Simulation summary

Ta2CoAl3 (R-3m) was studied in mBEEF, where its density of states N(E) averaged over approximately EF ± 0.2 eV equals 0.735 states/eV per atom.

Within DFT-PBEsol, CaCd5As4 (P-3m1) is found to have a lowest zone-center optical phonon frequency (negative if imaginary) of 33.00 1/cm.

CuHgAl4 (P4/mmm) was studied in hybrid DFT (HSE06) (remark: doubtful: the cell and its end members may not have kept one structure), where its HgAl2–CuAl2 mixing energy (Fm-3m endmembers as reference) equals -2.86 meV/atom.

Li4OBr2 (I4/mmm) (uniaxial strain ∥ [110]: +2.25%, transverse dimensions constant) was studied in PET-MAD-S 1.6 (machine-learned potential), where its lowest zone-center optical phonon frequency (negative if imaginary) equals 80.11 1/cm.

BaMgTe2 (P4/mmm) was studied in mBJ, where its calculated band gap equals 0.56 eV.

BeZnSeTe (R3m) was studied in DFT (r2SCAN), where its volume per atom equals 22.6 Å³ per atom.

Within DFT (LDA), Ti3RuAl2 (P4/mmm) is found to have a density of states N(E) averaged over approximately EF ± 0.4 eV of 0.996 states/eV per atom.

Cd2Pb2SSe3 (P3m1) was studied in DFT-PBEsol, where its formation energy equals -0.43 eV/atom.

LiCuAl2Se4 (I-4) was studied in hybrid DFT (HSE06), where its calculated band gap equals 2.99 eV.

Within hybrid DFT (HSE06), Ni5Ge (Cmmm) is found to have a magnetization M of 0.59 μB per atom.

beta-W (+1.5% biaxial strain parallel to (001)) was studied in spline MEAM (force field) (remark: without LO-TO splitting), where its highest phonon wavenumber at q = 0 (without LO–TO splitting) equals 246 1/cm.

Within B3LYP, α-AgGaO2 is found to have a calculated minimum direct energy gap of 3.763 eV. In experiments on AgGaO2 (β, cristobalite structure, Pna21), the band gap is 2.18 eV.

Within GFN1-xTB (tight binding), ordered In0.6Al0.4P (Imm2) is found to have a GH of 29.55 GPa, a modulus of elasticity (Hill average) of 77.62 GPa, an isotropic Poisson ratio (VRH) of 0.314, a hardness (Vickers, empirical estimate) of 4.461 GPa, a longitudinal wave velocity of the polycrystalline aggregate of 5.358 km/s and an aggregate shear-wave velocity VS of 2.792 km/s.

Au2In2Se3S (Pm) was studied in PET-MAD-S 1.6+D3(BJ) (machine-learned potential), where its volume per atom equals 26.2 Å³ per atom.

InAl2P3 (P3m1) (at 3 gigapascals) was studied in hybrid DFT (HSE06), where its calculated band gap equals 1.86 eV.

ScLaRu2Sn2 (P4mm) was studied in MACE-MPA-0 (machine-learned potential), where its GH equals 18.11 GPa, its modulus of elasticity (Hill average) equals 49.35 GPa, its C11 equals 119.2 GPa, its C12 equals 51.50 GPa, its C13 equals 37.02 GPa and its C33 equals 71.72 GPa.